S substituting for N (site 1 of 2) in Sc4GaN3 (space group P63/mmc) (4.17% S) was studied in DFT-PBEsol, where its DOS near E_F (about ±0.4 eV) equals 0.256 states/eV per atom. the TaW₄Mo(112̄0) surface (space group P3̄m1) (film thickness 11.2 Å) was studied in DFT-PBEsol, where its work function equals 4.79 eV. the CsScMnBr₆(112̄0) surface (space group P312) (film thickness 6.8 Å) was studied in DFT-PBEsol, where its max. atomic spin moment m_s equals 4.264 Bohr magnetons. Within vdW-DF-cx, a (110) slab of lautite (CuAsS) (space group Pnma) (film thickness 5.3 Å) (remark: doubtful: it includes the strain energy of another functional's geometry) is found to have an E_surf of 0.66 J m⁻².